Calculated properties

When the surface step CHCHCCHO* + O* → CHCHCCO* + OH* on the (10-15) face of ruthenium is calculated with optB88-vdW//rev-vdW-DF2 (remark: the same calculation in rev-vdW-DF2 missed its lab check), the Ea relative to separately adsorbed reactants is 1.97 eV.

We ran RPBE//rev-vdW-DF2 on the reaction H2* + F* → HF* + H* on Mo(110) precovered with 8.0 O per nm² (1.12 nm² cell) and found that its Ea relative to separately adsorbed reactants is 1.01 eV and its reverse activation barrier from the separately adsorbed products is 0.58 eV.